Calculated properties

* HfTiGe<sub>2</sub>O<sub>8</sub> (space group Imm2, No. 44), +1.5% biaxial strain in the (001) plane, other dimensions held: HSE06 hybrid DFT (remark: doubtful: two programs disagree under PBEsol) strain energy 6.539 meV per atom